First-principles data

Crystal, Space group, System, Functional, Remark, Result
4H-SiC, P6₃mc, "Ca-on-C substitution (CaC), at the 2b Wyckoff position with 4 Si nearest neighbours, average distance 1.88 Å", r²SCAN with HSE06 band edges, -, zero phonon line (hole capture at charge +1) 1.67 eV; relaxation energy (hole capture at charge +1) 0.33 eV; mean phonon energy (hole capture at charge +1) 75 meV; lower bound on the Huang Rhys factor (hole capture at charge +1) 4.4; classical barrier to nonradiative capture (hole capture at charge +1) 1.35 eV; emission width at 300 K (hole capture at charge +1) 0.39 eV
Al(NMe2)3 adsorbed on bare TiN(100), -, associative (non-dissociative) adsorption at 0.86 nm⁻², r²SCAN+rVV10, "this method missed its lab check; counts from the monomer, though the vapour can be largely dimers", adsorption energy (negative if bound) -3.20 eV
CH₃CH₂CH₂N(CH₃)CH₃ on the Al-terminated (001) surface of θ-phase CuAl₂, -, -, detailed balance with unit sticking on r²SCAN+rVV10//rev-vdW-DF2, the same calculation in rev-vdW-DF2 missed its lab check on binding energies, log10 of the desorption rate constant in s⁻¹ (200 °C) 6.8; log10 of the desorption rate constant in s⁻¹ (300 °C) 8.7; log10 of the desorption rate constant in s⁻¹ (400 °C) 9.9
aqueous Si–N bond cleavage in SiF₃-N(SiH₃)₂ (Si3N4 cluster model) by H2O with the assistance of NH₃, -, "plus 3 explicit H2O, etchant conc. 1 M, proceeding associatively", LC-ωPBE-D3(BJ)/SMD//B3LYP-D4, "this method missed its lab check; no saddle was found, so a constrained structure stands in for it", "Gibbs energy of the first transition state relative to the separated reactants (Si-O forms, 25 °C) 36.3 kJ/mol"
a free-standing (111) film of 5 cation layers cut from polar orthorhombic (Pca21) HfO2, -, "polar axis c, with 1 HCl taken up on each face per 45 Å² cell", one-shot HSE06 on r²SCAN+rVV10 orbitals and geometries, not checked against measurements; sensitive to the arrangement of H; the k-mesh can miss a band edge, ionisation energy (polarization's positive face) 6.16 eV; ionisation energy (polarization's negative face) 8.51 eV; electron affinity (polarization's positive face) 2.37 eV; electron affinity (polarization's negative face) 4.72 eV; calculated band gap (counting any surface states) 3.79 eV
NiAl, Pm3̄m, Ag-on-Ni substitution (AgNi), RPBE, not checked against measurements, "formation energy relative to that of Ag's most stable site (extreme Ni-rich limit, where a native defect costs no energy) 1.02 eV; formation energy relative to that of Ag's most stable site (extreme Al-rich limit, where a native defect costs no energy) 0.00 eV; formation energy relative to that of Ag's most stable site (chemical potentials midway between their two extremes) 0.12 eV"
MoOCl2 adsorbed on Si-terminated hexagonal MoSi2(10-11), -, -, rev-vdW-DF2, -, zero-point energy change on adsorption 0.04 eV; net Bader charge on the adsorbate -1.49 e; work function change on adsorption (one adsorbate per 1.07 nm²) 0.35 eV; highest harmonic wavenumber of the adsorbate 615 cm-1
cubic InP, F4̄3m, "Se-on-P substitution (SeP), chemical potentials referenced to the elemental phases", rev-vdW-DF2 with HSE06 band edges, not checked against measurements, formation energy with Fermi level in mid gap -0.55 eV; most stable charge with Fermi level in mid gap 1 e
amorphous In-Ga-Zn-O (In:Ga:Zn = 2:1:1), -, "Zn atom (bonded to 3 O; to 4 O without the defect; 1.80 Å from the defect) at an O vacancy (charge 0; the missing O was bonded to 1 In, 1 Ga and 2 Zn; nearest metals In at 1.5 Å, Ga at 1.8 Å, Zn at 1.8 Å, Zn at 2.8 Å and Ga at 3.7 Å)", LAK on r²SCAN geometries, such values missed their lab check; a learned potential made the glass, quadrupole coupling C_Q of ⁶⁷Zn -18.3 MHz
Lu₂Zn₁₇, R3̄m, r2SCAN-relaxed structure, HSE06, -, mean Fermi velocity 8.70 ×10⁵ m/s
gaseous GaF3(CO), -, name: carbonyltrifluorogallium, ωB97X-D3(BJ), -, Hirshfeld charge on the Ga atom 0.67 e; Hirshfeld charge on each F atom -0.30 e; Hirshfeld charge on the carbonyl ligand 0.24 e
"initially bare β-Si3N4(10-10), after adsorbing 4.5 HF per nm²", -, 1.32 nm² cell, rev-vdW-DF2//r²SCAN+rVV10, "a rebuilt layer, which a real surface needn't reach", shift of the vacuum level from the unmodified surface (against the potential deep in the slab) -0.36 eV
"Lu-substituted AlN in the layered hexagonal phase, kept flat, with Lu at 4.17% cation-site occupancy", -, "no applied stress, one SQS realization with cell contents Al₄₆Lu₂N₄₈", r2SCAN, not checked against measurements, energy relative to the wurtzite phase 222.2 meV per formula unit
"AlN:Zn,Zr (12.5 and 12.5 cat%, respectively), layered hexagonal structure with the layers fixed flat", -, "no applied stress, one SQS realization with cell contents Al₃₆Zn₆Zr₆N₄₈", HSE06 on r²SCAN+rVV10 geometries, not checked against measurements, energy relative to the wurtzite phase 164.4 meV per formula unit
amorphous Al2O3 with 7.2 F per nm², -, "F atom (in F3Si; bonded to Si; one of 2 alike) of reacted SiF4 (split into F3Si (on Al, F and O) and F (on Al)), coverage 0.90 per nm²", r²SCAN+rVV10, "one small patch, and a learned potential made the glass; the surface is metastable, as it has a lower form; other products may be lower", bond length F-Si 1.56 Å; height above the adsorbate-free surface's top heavy atom 0.5 Å
gas-phase electron-impact dissociative ionization La(OH) + e⁻ → La⁺ + OH + 2e⁻, -, -, CCSD(T)//ωB97X-D3(BJ), not checked against measurements; an atom's spin-orbit lowering may be too small, thermochemical threshold energy at 0 K 11.11 eV